Computed values

At the RPBE level, an Au monomer on Ta(100) (remark: the same calculation in r2SCAN+rVV10 missed its lab check on metal adatoms) shows an energy of adsorption from the free atom (negative for stable adsorption) of -3.686 eV.
According to r2SCAN+rVV10, a single W adatom on Cu(111) with a quarter monolayer of I (remark: this method missed its lab check on metal adatoms; the adatom is metastable, as it's lower once it enters or rearranges the surface; functionals disagree on its spin; the added element's arrangement is assumed) has an energy of adsorption from the free atom (negative for stable adsorption) of -4.814 eV.